Calculations on a sulfur antisite on the zinc site (S(Zn)) in zinc-blende ZnS in F4̄3m (charge 0, C3v symmetry, atom: the defect's S, with 3 S as neighbours) with PBEsol at r²SCAN's lattice (remark: the structure may be metastable in r2SCAN; the structure changed as it relaxed; may depend on the cell's size and k-points) yield a single-atom (Einstein) wavenumber (stiffest axis, with all other atoms held) of 242 cm-1.